Computed values

- Ra2ZnIrO6 (Fm-3m, No. 225): r2SCAN largest spin moment within a sphere 1.10 μB